r2SCAN+U run on Na₂Ni(SeO₄)₂·2H₂O in P1̄, at 300 K finished: percentage of lattice thermal conductivity from wave-like tunnelling = 18